{"compound": "amorphous Ga-Zn-O with Ga:Zn = 1:5", "system": "O atom (bonded to 4 Zn; 3.44 Å from the defect) at an O vacancy (charge 0; the missing O was bonded to 1 Ga and 2 Zn; nearest metals Ga at 1.6 Å, Zn at 1.7 Å, Zn at 2.4 Å, Zn at 2.8 Å and Zn at 2.8 Å)", "method": "HSE06 on r2SCAN geometries", "remark": "such values missed their lab check; a learned potential made the glass", "¹⁷O QCC (C_Q) [MHz]": -2.32}
{"compound": "Sn_Mo defect 2.4 Å beneath the Si-terminated (110) surface of Mo₃Si", "method": "rev-vdW-DF2", "remark": "metastable, as a structure with a displaced host atom lies lower", "Sn z-coordinate relative to the top atoms of the clean slab (positive towards vacuum) [Å]": -2.29, "off-site relaxation distance of tin [Å]": 0.09, "nearest Sn–Mo separation [Å]": 2.61, "nearest Sn–Si separation [Å]": 2.61, "net charge on tin (Bader partitioning) [e]": 0.12, "maximum displacement of the host atoms [Å]": 0.23}
{"compound": "hydroxylated α-Al₂O₃(0001) surface with 15.3 bridging OH groups per nm²", "system": "band of the bend of OH bonded to two Al (the highest in wavenumber of 3 such; 5 modes per cell) at the reacting site before the step O-H* + MoCl5 → O-MoCl4* + HCl, in-plane cell area of 1.4 nm²", "method": "rev-vdW-DF2", "remark": "such values missed their lab check in r2SCAN+rVV10", "mean harmonic wavenumber weighted by IR intensity [cm⁻¹]": 916}
{"compound": "RuF₅(a) + BH₂(a) → RuF₄(a) + BH₂F(a) on a Ru(0001) surface", "method": "r2SCAN+rVV10//rev-vdW-DF2", "remark": "this method puts whole depositions too far uphill; a bond is so stretched that an adsorbate may be little more than its pieces", "reaction energy relative to isolated adsorbed species, without coadsorbate interactions [eV]": -1.27}